HSE06 hybrid DFT gives PbMgCd2F8 (space group No. 10) a calculated smallest direct band-gap energy E_g,dir of 5.33 eV, a calculated fundamental gap including spin–orbit effects of 4.72 eV and a calculated direct gap E_g,dir with spin-orbit coupling included of 5.14 eV.